Computed values

* ordered Ta0.5Nb0.5As (Pc): rev-vdW-DF2 ΔH_mix relative to TaAs (I41md) and NbAs (I41md) -2.114 meV atom⁻¹